Computed values

Within B3LYP-D4/C-PCM, the second transition state of Nb-O bond breaking during aqueous etching of Nb2O5 with HF (modeled by the NbO(OH)2-ONbO(OH)2 cluster) (3 further explicit waters, etchant at 1 mol/L, a path on which the metal first binds the new group; at this point: Nb-O breaks) is found to have an interatomic distance r(Nb-O) for the bond to the departing group of 3.098 Å and an imag. freq. (abs. value) of 82 cm⁻¹.